DFT results

## beta-copper gallium oxide
PBEsol results
longest distance from O to its first shell of neighbours: 1.951 Å

## Cu<sub>5</sub>Ag<sub>3</sub>O<sub>4</sub> in Cm, #8, +0.8% [001] uniaxial strain
PBEsol results
longest distance from O to its first shell of neighbours: 1.840 Å
mean transverse strain: -0.403 %

## In2GaAlO6 in Cm, +2% (001) biaxial strain
PBE results
longest distance from O to its first shell of neighbours: 2.248 Å
strain normal to the (001) plane: -1.251 %

## GeSi<sub>2</sub>O<sub>6</sub> in C222, #21, +0.5% [010] uniaxial strain
PBE results
longest distance from O to its first shell of neighbours: 1.760 Å
mean transverse strain: -0.164 %

## Ta<sub>2</sub>LuYO<sub>8</sub> in P2, #3, +3% [100] uniaxial strain
PBE results
remark: doubtful
longest distance from O to its first shell of neighbours: 2.301 Å
mean transverse strain: -1.299 %

## lead metagermanate in Cm, #8, -2% [100] uniaxial strain
LDA results
longest distance from O to its first shell of neighbours: 2.144 Å
mean transverse strain: 0.154 %

## Nb<sub>3</sub>HfO<sub>8</sub> in Immm, #71, (010) biaxial strain, ε = +1.2%
r2SCAN results
longest distance from O to its first shell of neighbours: 2.171 Å
strain normal to the (010) plane: -0.606 %

## WPO<sub>5</sub> in Pnma, #62, +2% [010] uniaxial strain
PBEsol results
longest distance from O to its first shell of neighbours: 1.863 Å
mean transverse strain: -0.682 %

## PtIrO<sub>4</sub> in Cmmm, #65, -1% [100] uniaxial strain
PBE results
longest distance from O to its first shell of neighbours: 2.042 Å
mean transverse strain: 0.179 %

## Hf<sub>3</sub>GeO<sub>8</sub> in Cmmm, #65, 9 GPa
r2SCAN results
longest distance from O to its first shell of neighbours: 2.519 Å
change in volume: -3.145 %

## Zn<sub>2</sub>Ga<sub>2</sub>InAlO<sub>8</sub> in Pm, #6, -1.5% [100] uniaxial strain
PBEsol results
longest distance from O to its first shell of neighbours: 2.219 Å
mean transverse strain: 0.565 %

## Na4TeO5 in P-1, +3.6% biaxial strain in the (001) plane
PBEsol results
longest distance from O to its first shell of neighbours: 2.085 Å
strain normal to the (001) plane: -1.494 %

## SrY2CoO5 in Immm, -2.4% biaxial strain in the (001) plane
PBEsol results
longest distance from O to its first shell of neighbours: 2.328 Å
strain normal to the (001) plane: 1.562 %

## TiHfPb<sub>2</sub>O<sub>6</sub> in Pmm2, #25
PBE results
longest distance from O to its first shell of neighbours: 2.110 Å

## SnGeSi<sub>2</sub>O<sub>8</sub> in Imm2, #44, 15 GPa
PBEsol results
longest distance from O to its first shell of neighbours: 1.988 Å
change in volume: -5.374 %

## hafnium titanate in I-4m2, #119, [110]–[001] shear strain: +0.75%
PBE results
longest distance from O to its first shell of neighbours: 2.151 Å

## rubidium tellurite in C2/m, #12, (010) biaxial strain, ε = +2%
PBEsol results
longest distance from O to its first shell of neighbours: 1.874 Å
strain normal to the (010) plane: -1.231 %

## ferroelectric orthorhombic hafnia, (001) biaxial strain, ε = +1.5%
PBE results
longest distance from O to its first shell of neighbours: 2.339 Å
strain normal to the (001) plane: -0.763 %

## GeSiSb<sub>2</sub>O in Cc, #9, -1% [001] uniaxial strain
PBEsol results
longest distance from O to its first shell of neighbours: 1.869 Å
mean transverse strain: -0.606 %

## WSr<sub>2</sub>O<sub>5</sub> in Pnma, #62
PBE results
longest distance from O to its first shell of neighbours: 2.076 Å

## strontium hafnate in Pnma, #62
PBEsol results
longest distance from O to its first shell of neighbours: 2.080 Å

## monoclinic GaInO<sub>3</sub>, (001) biaxial strain, ε = -0.8%
PBEsol results
longest distance from O to its first shell of neighbours: 1.871 Å
strain normal to the (001) plane: 0.584 %

## H<sub>4</sub>MnO<sub>2</sub>BrCl in Cm, #8, +1% [010] uniaxial strain
PBE results
longest distance from O to its first shell of neighbours: 0.996 Å

## SnAl<sub>2</sub>O<sub>5</sub> in P-1, #2, (001) biaxial strain, ε = -0.8%
PBE results
remark: doubtful
longest distance from O to its first shell of neighbours: 1.995 Å